First-principles data

When Cs2Mg3W4O16 (space group I-42d) is calculated with r²SCAN, of the electrons alone, at long wavelengths, the refractive index is 1.595 and the birefringence is 0.028. We ran r²SCAN, of the electrons alone on trigonal KNi2S3 (space group No. 164) and found that its refractive index is 3.258. We ran r²SCAN, of the electrons alone on orthorhombic NaAcTi2O6 (space group No. 38) and found that its refractive index is 2.343 and its birefringence is 0.019. When monoclinic K2Si4O9 (space group No. 5) is calculated with r²SCAN, of the electrons alone, at long wavelengths, the refractive index is 1.480 and the birefringence is 0.003. Experimentally, K2Si4O9 (amorphous) has a refractive index of 1.495 (at 589 nm). When scheelite-type LuPO4 is calculated with r²SCAN, of the electrons alone, at long wavelengths, the refractive index is 1.860 and the birefringence is 0.020. Experimentally, LuPO4 (I41/amd) has a refractive index of 1.855 (at 589 nm, along c). We ran r²SCAN, of the electrons alone, at long wavelengths on Ge2As2Se3S2 (space group P-3m1) and found that its refractive index is 5.734 and its birefringence is 2.342. When trigonal WO3 (space group No. 157) is calculated with r²SCAN, of the electrons alone, at long wavelengths, the refractive index is 2.178 and the birefringence is 0.161. Experimentally, WO3 (P21/c) has a refractive index of 2.3 and a size of the birefringence of 0.42 (single crystal, 298 K, maximum birefringence, modified Chaulnes method). When rhombohedral PbBi2S4 (space group No. 166) is calculated with r²SCAN, of the electrons alone, at long wavelengths, the refractive index is 3.356 and the birefringence is 0.861. We ran r²SCAN, of the electrons alone, at long wavelengths on monoclinic YAgS2 (space group No. 14) and found that its refractive index is 2.552 and its birefringence is 0.088. We ran r²SCAN, of the electrons alone, at long wavelengths on triclinic Lu2Zr3O9 (space group No. 1) and found that its refractive index is 2.132 and its birefringence is 0.037. When monoclinic BaTeO3 (space group No. 11) is calculated with r²SCAN, of the electrons alone, at long wavelengths, the refractive index is 1.910 and the birefringence is 0.155. We ran r²SCAN, of the electrons alone on orthorhombic LiAuS (space group No. 67) and found that its refractive index is 2.439.